ScSr2TaO6 (Pmm2), +0.5% uniaxial strain along [100]; DFT (PBE) (remark: doubtful); longest distance from Ta to its first shell of neighbours 2.089 Å